First-principles data

LAK ΔSCF on r2SCAN geometries gives a Zn atom (neighbours O at 1.94, 1.95 and 2.02 Å; H at 1.66 Å; nearest metal Zn at 2.93 Å; 1.66 Å from the defect) at an O vacancy holding two H (charge 0; as two H on metals; the missing O was bonded to 3 In and 1 Zn; nearest metals In at 2.1 Å, In at 2.3 Å, Zn at 2.3 Å, In at 2.4 Å and Zn at 2.9 Å) in a-InGaZnO4 (remark: not checked against measurements; a learned potential made the glass; includes a lasting rearrangement of the glass) a Zn 2p core-level binding energy shift relative to the Zn average in the defect-free film of 0.14 eV.
RPBE//r2SCAN+rVV10 predicts that hydroxylated monoclinic HfO2(001), with 7.6 bridging OH per nm², after replacing 3.8 OH per nm² by F (lateral cell area of 1.05 nm²) has a vacuum level shift relative to the unmodified surface, referenced to the electrostatic potential deep in the slab of 0.75 eV.
rev-vdW-DF2 on r2SCAN+rVV10 geometries predicts that one CO2 molecule in amorphous SiO2 of low density (at one cell's bottleneck, in a ring of 12 Si and 12 O atoms, centred 2.91 Å from the nearest atom of the undisturbed glass, closest contact O to O 2.93 Å) (remark: not checked against measurements; the glass is a bond-switching model; one of the path's saddles is unconfirmed, so the barrier may be too low; the top is approximate, as no saddle converged) has an activation energy for permeation, from the gas phase to the top of the easiest path through the glass of -0.24 eV and an activation energy for diffusion, from the most stable site to the top of the easiest path through the glass of 0.13 eV.
r2SCAN+rVV10 predicts that the reaction [C4H9O]* + Ru(tmm)(CO)3 → [C4H9O]Ru(tmm)(CO)2* + CO (Ru(tmm)(CO)3 = tricarbonyl(trimethylenemethane)ruthenium) at a full inhibitor layer of butanal (bound by butanal + H* → C4H9O*; 3.0 per nm²), less one molecule per cell, on hydroxylated monoclinic ZrO2 (-111) surface with a bridging OH density of 4.5 nm⁻² (lateral cell area: 1.33 nm²) (remark: not checked against measurements; an unconfirmed saddle) has an energy of the transition state with respect to the separated reactants of 1.01 eV and a surface reaction barrier starting from the adsorbed state of 1.99 eV.
r2SCAN+rVV10 predicts that coherently strained Fe on Rh(100) (remark: this method missed its lab check on wetting) has a ΔE per atom for adding monolayer 1 from unstrained bulk metal (< 0 for wetting) of -0.11 eV, an incremental formation energy per atom of layer 2 vs. unstrained bulk metal of 0.03 eV, an incremental formation energy per atom of layer 3 vs. unstrained bulk metal of -0.03 eV, an excess surface energy of the monolayer-covered substrate over the bare substrate, bulk-metal reference of -0.24 J/m^2, an adsorption energy per atom of the first monolayer, free-atom reference (positive = exothermic) of 4.99 eV and an energy per atom for the first ML to go subsurface, under the outermost substrate layer of -0.26 eV.
HSE06 on r2SCAN+rVV10 geometries predicts that the polar Pca2₁ phase of ZrO2 with 6.25 cat.% Ti (stress-free boundary conditions, one quasirandom Zr30Ti2O64 simulation cell, whole-cell polarization switching that swaps polar and spacer layers) (remark: the band's highest image may be no saddle; another path to the same state is lower) has a calculated bandgap energy (at the transition state) of 5.2 eV.
r2SCAN+rVV10 gives a single Mo adatom on one layer of pseudomorphic Ir on Cu(111) (remark: not checked against measurements; the search for paths was incomplete; the added element's arrangement is assumed) a minimum activation energy for surface diffusion by hopping of 0.428 eV.
HSE06-D3(BJ)//r2SCAN+rVV10 predicts that the etch step (*Si)2GeF2 → the surface without it + GeF2(g) (GeF2 leaving; once the site has reacted with 1 F2) on Si0.5Ge0.5(100) 2×1 with a single F bonded to each dimer atom (initial bond lengths at one Ge site: Ge–F 1.72 and 1.77 Å, Ge–Si 2.39 and 2.40 Å, cell area 1.22 nm²) (remark: not checked against measurements; one random arrangement of the alloy) has a reaction energy to the adsorbed products, before desorption of 1.64 eV.
harmonic transition-state theory on rev-vdW-DF2 gives the reaction Co(acac)* → Co(CH3C(O)CHC(CH2)O)* + H* on Si-terminated CoSi2(111) (acac: acetylacetonate) (remark: this method missed its lab check on barriers) a log10 of the rate constant of the forward reaction in s⁻¹ at 200 °C of 2.7, a log10 of the rate constant of the forward reaction in s⁻¹ at 300 °C of 4.5, a log10 of the rate constant of the forward reaction in s⁻¹ at 400 °C of 5.7 and a base-10 logarithm of the per-site reverse rate constant in s⁻¹ at 300 °C and unit coverages of 2.3.
rev-vdW-DF2 predicts that CNH2 adsorbed on Si-terminated ZrSi2(021) (axes c < a < b) has a net QTAIM charge on the adsorbate of -1.23 e, an adsorbate-induced work function change, one adsorbate per 0.92 nm² of -0.66 eV and a highest harmonic wavenumber of the adsorbate of 3411 1/cm.
DFT (PBEsol) gives 6-atom manganese cluster on the (110) surface of tungsten (putative global minimum, unreacted with the surface) (remark: the same calculation in r2SCAN+rVV10 missed its lab check) an E_b/n relative to isolated adatoms (positive = attractive) of 0.38 eV, a detachment energy of one atom to an isolated adatom of 0.58 eV, an average binding energy per atom of the supported cluster, free-atom reference (positive = bound) of 4.29 eV, an energy required to break up into separate 4- and 2-atom clusters on the surface of 0.89 eV and an energy required to break up into separate 3- and 3-atom clusters on the surface of 0.80 eV.
harmonic transition-state theory on r2SCAN+rVV10//rev-vdW-DF2 gives the reaction Mo(PF2)(PF3)3* → Mo(PF2)(PF3)2* + PF3* on Mo(110) (remark: the same calculation in rev-vdW-DF2 missed its lab check on barriers; no saddle, as the path falls straight to the products) a log10 of the rate constant of the forward reaction in s⁻¹ at 200 °C of 9.1, a log10 of the rate constant of the forward reaction in s⁻¹ at 300 °C of 9.9, a log10 of the rate constant of the forward reaction in s⁻¹ at 400 °C of 10.4 and a base-10 logarithm of the per-site reverse rate constant in s⁻¹ at 300 °C and unit coverages of 6.7.
optB88-vdW//rev-vdW-DF2 gives *CH3C(C)C(C)CH2 + *O → *CH2C(C)C(C)CH2 + *OH on Ru(10-15) (remark: not checked against measurements) a reaction energy with each species adsorbed separately of 0.28 eV.
HSE06 hybrid DFT predicts that interstitial Al in anatase TiO2 in I41/amd (remark: a lower state may be missing; a further charge may be stable; this method missed its lab check) has a highest thermodynamically stable charge state of 3 e and a lowest stable charge state of 0.00 e.
r2SCAN+rVV10 with HSE06 band edges gives antimony-site iron in rhombohedral antimony tritelluride in R-3m (remark: an unsure finite-size correction; spin-orbit coupling matters here, and is left out; less sure for a partly filled d or f shell; this method missed its lab check) a (-/0) thermodynamic transition level above the valence band edge of 0.00 eV and a (-/0) thermodynamic transition level below the conduction band edge of 0.43 eV.
scalar-relativistic Hartree-Fock gives a free pair of neutral calcium and copper atoms (lowest state identified, atoms colliding head-on, vs. initial relative kinetic energy) (remark: not checked against measurements) a distance of closest approach at 3000 eV of 0.3437 Å.
r2SCAN+rVV10//rev-vdW-DF2 predicts that SiCl2N(CH3)2 adsorbed on CsCl-type RuSi(110) with Ru/Si termination (remark: the same calculation in rev-vdW-DF2 missed its lab check) has a ΔE_f (references: CH4(g), NH3(g), SiH4(g), HCl(g), H2(g)) of -1.91 eV.
LAK predicts that hexagonal Sn3GaZr5 in P63/mcm (structure optimized with r2SCAN) has a Fermi velocity averaged over the Fermi surface of 3.54 ×10⁵ m/s.
r2SCAN ΔSCF predicts that Ge on Si's site next to N on Si's site in diamond cubic Si in Fd-3m (charge -1, atom: Ge with 3 Si at 2.38 to 2.39 Å and 1 N at 3.02 Å, part of the defect) (remark: such values missed their lab check; one k-point can split like atoms by about 0.3 eV) has a Ge 2p core-level binding energy shift relative to substitutional Ge on the Si site in charge state 0 of -1.26 eV, an initial-state contribution to the Ge 2p core-level shift relative to substitutional Ge on the Si site in charge state 0 of -1.07 eV and a final-state relaxation contribution to the Ge 2p BE shift (reference: Ge on the Si sublattice at charge 0) of -0.19 eV.
transition-state theory on r2SCAN+rVV10 gives the reaction Si-O + H2 → Si-H + H-O of one molecule with one Si-O bond in fluorinated silica glass (SiOF) at 7 at.% F (simulated as Si36F8O68) (cleavage of one 1.62 Å bond selected for a low-lying TS, attacked Si coordinated to 1 F and 3 O, departing O to 2 Si, bond angle 135° at that O) (remark: not checked against measurements; the glass is a bond-switching model; no tunnelling or back reaction) a common logarithm of the preexponential factor A in s⁻¹ (T = 25 °C, zero-point contribution included) of 8.9, a log₁₀ of the elementary-step rate constant in s⁻¹ once the molecule has reached the bond, at 400 °C of -9.2, a log10 of the reaction rate per bond in s⁻¹ at 400 °C, in equilibrium with the gas at 1 bar of -11.1, a common logarithm of the preexponential factor A in s⁻¹ (T = 400 °C, zero-point contribution included) of 8.9, a log₁₀ of the elementary-step rate constant in s⁻¹ once the molecule has reached the bond, at 900 °C of -1.6 and a log10 of the reaction rate per bond in s⁻¹ at 900 °C, in equilibrium with the gas at 1 bar of -3.6.
DFT (PBEsol) predicts that an isolated Rh adatom on Rh(111) with 0.25 ML of Ir substituted into the surface layer (remark: the added element's arrangement is assumed) has a shortest distance to an Rh atom at the transition state of the lowest-barrier hop of 2.40 Å, a vertical distance above the clean surface's outermost atom at the saddle of the minimum-barrier hop of 1.91 Å, a Bader charge at the transition state for the most favourable hop of 0.05 e and a magnitude of the Hirshfeld atomic spin population N↑ − N↓ of the adatom at the easiest hop's saddle point of 0.00 μB.
r2SCAN meta-GGA gives indium-site scandium in bixbyite indium sesquioxide (0 charge state, on the indium site with 6 oxygen neighbors between 2.13 and 2.23 Å) (remark: such values missed their lab check) an initial-state O 1s core-level binding energy shift relative to the pristine crystal, averaged over 2 atoms at 2.1 Å from the defect center (lower value of 2 inequivalent site types at that distance) of -0.20 eV, an oxygen 1s initial-state chemical shift in binding energy, referenced to the perfect lattice and averaged over the 2 atoms in the higher-valued of 2 distinct sets lying 2.1 Å from the centre of the defect of -0.14 eV, a mean initial-state O 1s binding energy shift of 2 atoms at 2.2 Å from the defect centre, relative to the pristine crystal of -0.20 eV, a mean initial-state O 1s binding energy shift of 2 atoms at 3.8 Å from the defect centre, relative to the pristine crystal of 0.01 eV and a mean initial-state O 1s binding energy shift of 2 atoms at 4.3 Å from the defect centre, relative to the pristine crystal of 0.02 eV.
r2SCAN on HSE06 geometries gives interstitial N next to interstitial N in 4H-SiC in P63mc (4H polytype, charge +1, spin 1/2, about C1 symmetry, nucleus: Si with 2 N at 1.67 to 1.73 Å and 3 C at 1.79 to 2.24 Å, 1.67 Å from the atom with the most spin) (remark: this charge is never the stable one) an integrated spin magnetization in the atom's Voronoi volume of 0.006 electrons.
HSE06 hybrid DFT gives sulfur-site antimony in hawleyite (cadmium(II) sulfide) a shortest Sb–S bond length, q = +5 of 2.44 Å, an antimony displacement from the lattice site in the +5 charge state of 2.06 Å, a shortest Sb–S bond length, q = +3 of 2.48 Å, an antimony displacement from the lattice site in the +3 charge state of 1.53 Å, a shortest Sb–S bond length, q = +1 of 2.53 Å and an antimony displacement from the lattice site in the +1 charge state of 0.72 Å.